First-principles data

formula; case; theory; remark; result
α-cristobalite SiO2(101) surface with 4.9 single silanol groups per nm²; "C atom (in CHCl2HfO2; bonded to H and 2 O) of the adsorbed product of the step O-HfCl3* + HCOOH → O-HfCl2(O2CH)* + HCl (earlier: HfCl4 binds at O-H and loses Cl as HCl), adsorbed at an areal density of 0.61/nm²"; HSE06 ΔSCF on r2SCAN+rVV10 geometries; "its lab check passed, but had no case like this; the product may have lower forms; less sure, as electrons probably drifted into a level that the hole pulls down"; C 1s BE (vs. E_vac of the adsorbate-free surface, one-point calibration to experiment) 295.41 eV
bare Ru(0001); C atom (bonded to H and 2 C, and to Ru of the surface) of intact adsorbed (benzene)(1,3-cyclohexadiene)ruthenium, coverage 0.99 per nm²; r2SCAN ΔSCF on r2SCAN+rVV10 geometries; "its lab check passed, but had no case like this; partly dissociated, with a bond stretched by over 18%; at best metastable, as a reacted form is lower"; C 1s binding energy (referenced to the Fermi level, calibrated to one measured line) 283.66 eV